First-principles data

* Mo (molybdenum) (Im3̄m), (100) cleavage with Cu replacing Mo atoms at the fracture plane, Γ_Cu = 2.52 nm⁻² (1 per 4 primitive 2D cells), cell charge q = 0, cleaved between atomic planes spaced by 1.58 Å: r2SCAN+rVV10 on r2SCAN geometries (remark: not checked against measurements; r2SCAN probably overstates the clean faces' magnetism) change in unrelaxed cleavage energy per Cu atom with respect to the pristine crystal -2.21 eV, maximum traction under rigid separation (estimated at the r2SCAN peak-traction opening) 40.7 GPa, peak traction change Δσ_max/σ_max,0 relative to the pure crystal (estimated at the r²SCAN peak opening) -8.7 %
* GaN (P63mc), cleavage through a sheet of interstitial Cu in the (10-10) plane, wurtzite structure, 1.51 Cu per nm² or 1 per 4 primitive cells of the plane, neutral cell, cut between atomic planes 1.84 Å apart, with Ga and N outermost on both sides: r2SCAN+rVV10 on r2SCAN geometries (remark: not checked against measurements) change in unrelaxed cleavage energy per Cu atom with respect to the pristine crystal -3.52 eV, maximum traction under rigid separation (estimated at the r2SCAN peak-traction opening) 32.2 GPa, peak traction change Δσ_max/σ_max,0 relative to the pure crystal (estimated at the r²SCAN peak opening) -16.5 %